With r²SCAN, we obtain for Hf2RuIn [P4/mmm] a density of states at the Fermi energy of 0.66 per eV per atom.